Calculated properties

Q: What does r²SCAN give for Sc6Nb2C7 (scandium niobium carbide) in Fm-3m, No. 225?
A: The bulk modulus is 180 GPa.

Task: estimate the r²SCAN result for a RuAsP(102) slab in P212121, No. 19 (remark: on (102), with the saddle 0.30 eV below the gas).
Answer: barrier to splitting gaseous H2 in r2SCAN 0 eV

Task: estimate the r²SCAN result for Be3WN4 (beryllium tungsten nitride) in Pnma, No. 62.
Answer: net moment 0.0 μB per atom

Q: What does r²SCAN give for Cu3RuO6 (copper ruthenium oxide) in R-3, No. 148?
A: The bulk modulus is 172 GPa.

Task: estimate the r²SCAN+rVV10 result for the (101) surface plane of Zr2N (zirconium nitride) in I41/amd, No. 141.
Answer: work function 3.0 eV

Task: estimate the BEEF-vdW, on RPBE's structures result for the (101) surface of NdNiAl in Pnma.
Answer: adsorption energy of N by BEEF-vdW -1.30 eV

Q: What does r²SCAN give for Ni4Pt2In2N (nickel platinum indium nitride) in P4/mmm, No. 123?
A: The volume is 13 Å³ per atom.

In the lab, SiO2 (P3121) shows a bulk modulus of 37 GPa (quartz, 298 K).
Task: estimate the r²SCAN result for α-quartz SiO2 in P3121, No. 152.
Answer: bulk modulus 38 GPa

Q: What does an optimally tuned hybrid (PBE-based) give for AlSiTe in R-3m, No. 166?
A: The tuned share of exact exchange at short range is 21.0 % and the spread of the Wannier function that it's tuned on is 2.34 Å².

Task: estimate the r²SCAN result for the Th-Ni-Zn compound Th2Ni11Zn6 in R-3m, No. 166.
Answer: density 9.73 g/cm³, energy above competing phases 81 meV/atom, cohesive energy 4.06 eV/atom and states at Fermi level 0.54 per eV per atom

Task: estimate the r²SCAN result for the (10-1) surface of ZrAs2O7 in P21.
Answer: surface energy 0.9 J/m²

Q: What does r²SCAN give for SnSi2P3 in P4/m, No. 83?
A: The energy of formation is -0.1 eV per atom.

Q: What does r²SCAN give for the (20-21) surface plane of kotulskite (PdTe)?
A: The work function is 4.9 eV.

Task: estimate the r²SCAN result for the (001) surface plane of Mo-Ga-Al compound MoGaAl in I41/amd, No. 141 (remark: on (001), next to Mo).
Answer: barrier to splitting adsorbed H2 in r2SCAN 0.11 eV, energy of H2's fragments side by side in r2SCAN -0.73 eV and transition-state energy for splitting H2 in r2SCAN -0.54 eV

Task: estimate the r²SCAN+U result for Mo7GaSi15AsO48 in P1, No. 1.
Answer: shear modulus 67 GPa and Young's modulus 168 GPa

Task: estimate the r²SCAN result for LiRh2Si2 in P4/mbm.
Answer: density 6.68 g/cm³, energy above competing phases 2 meV/atom, cohesive energy 5.14 eV/atom and states at Fermi level 0.21 per eV per atom

Task: estimate the r²SCAN+D4 result for Ta2MoTe6 (tantalum molybdenum telluride) in C2/m, No. 12.
Answer: shear modulus 21 GPa and Young's modulus 52 GPa

Q: What does r²SCAN give for Ba4Zn4Ge19 (barium zinc germanide) in R3, No. 146?
A: The volume is 23 Å³ per atom.

Q: What does r²SCAN give for the Mn-Co-Ni-Bi compound Mn16CoNi3Bi8 in P422, No. 89?
A: The shear modulus is 33 GPa and the Young's modulus is 85 GPa.

Q: What does r²SCAN+D4 give for Pt3Cu2B in Cmcm?
A: The net moment is 0.0 μB per atom.

Task: estimate the r²SCAN+rVV10 result for PaO(CO3)(OH) in P21, No. 4.
Answer: shear modulus 42 GPa and Young's modulus 106 GPa

Q: What does GW (G₀W₀@r²SCAN) give for TaVO5 (tantalum vanadium oxide) in Cmcm, No. 63?
A: The calculated band gap is 4.2 eV.

Q: What does HSE06 give for ZnInAl2AsSe4 in P1?
A: The calculated band gap is 2.7 eV.

Experiment gives CuGaAlO4 (phase not stated) a band gap of 1.87 eV.
Q: What does r²SCAN+U give for CuGaAlO4 (copper gallium aluminum oxide) in P4122, No. 91?
A: The calculated band gap is 2.1 eV.

Q: What does r²SCAN give for kappa-CoRe4Hf9?
A: The energy of formation is -0.3 eV per atom.

Q: What does PBEsol give for the Hf-Pb compound HfPb in P4/nmm, No. 129?
A: The energy of formation is 0.0 eV per atom.

Task: estimate the r²SCAN result for Ni2GeSb in P-6m2, No. 187.
Answer: net moment 0.0 μB per atom

Q: What does r²SCAN+rVV10 give for an ordered Cd0.2Zn0.8S(11-20) slab in P3m1, No. 156?
A: The semilocal electron affinity is 4.00 eV and the semilocal ionisation energy is 5.94 eV.

Task: estimate the r²SCAN result for Ta2WN3 (tantalum tungsten nitride) in P-62m, No. 189.
Answer: density 14.52 g/cm³, energy above competing phases 77 meV/atom, cohesive energy 7.35 eV/atom and states at Fermi level 0.46 per eV per atom

Q: What does r²SCAN give for Rb2Ti2O5 (rubidium titanium oxide) in P-43m, No. 215?
A: The volume is 21 Å³ per atom.

Q: What does r²SCAN give for Al30MnGeO48 in P1, No. 1?
A: The density is 4.20 g/cm³, the energy above competing phases is 114 meV/atom and the cohesive energy is 6.25 eV/atom.

Q: What does PBEsol give for ScTiGe (scandium titanium germanide) in P4/nmm, No. 129?
A: The bulk modulus is 106 GPa.